- diamond-cubic Ge (space group Fd-3m), O on Ge's site, charge -1, 1 unpaired electron, O relaxed off the site, like an interstitial beside a vacancy: DFT (PBEsol) (remark: from a small supercell, whose images affect the defect strongly) distance r(O–Ge) to the 2 nearest Ge atoms adjacent to O or to its site before relaxation 1.88 Å, 3rd shortest O–Ge distance, counting neighbors of O and of its unrelaxed position 2.72 Å, oxygen–germanium separation for the 4th closest Ge in the combined coordination environment of O and its unrelaxed site 2.97 Å